hcp Ho
functional: RPBE
remark: 4f moments left out
spin moment of Ho: 0.00 μB
experimental value: ordered moment 9.5 μB (hexagonal, for Ho, neutron diffraction)